DFT results

[rVV10] Mg14CuMnO16 (space group P4/mmm), -2.4% biaxial strain in the (001) plane, other dimensions held: density of states within about 0.4 eV of the Fermi level = 0.103 states/eV per atom, spin polarisation near the Fermi level = 20.48 %, largest spin moment on one atom = 3.627 μB